Formula; Symmetry; Theory; Lowest optical phonon at the zone centre (negative if imaginary) [cm⁻¹]
HgZn3S3Te; P3m1, No. 156; Stillinger-Weber (force field); 49.31
SrLaCu2As2; P-3m1, No. 164; DFT-PBEsol; 90.42